Computed values

DFT-r2SCAN predicts that Hf3Al8N12 (P31m) has an average volume per atom of 11.5 Å³ per atom. r2SCAN+rVV10 predicts that LiMg3PtAg3 (R-3m) has an average volume per atom of 16.5 Å³ per atom. r2SCANh predicts that PtSiS (P213) has an average volume per atom of 16.2 Å³ per atom. r2SCAN+D4 gives NbTi (Pnma) an average volume per atom of 17.5 Å³ per atom. DFT-r2SCAN predicts that AgLaTl2Te3 (Cmcm) has an average volume per atom of 38.5 Å³ per atom. DFT-HSE06 gives chalcopyrite AlGaAs2 an average volume per atom of 22.9 Å³ per atom. r2SCAN+rVV10 predicts that ZnCd2BeAs8 (P-1) has an average volume per atom of 23.8 Å³ per atom. DFT-HSE06 predicts that AlBe2PN4 (Pc) has an average volume per atom of 8.4 Å³ per atom.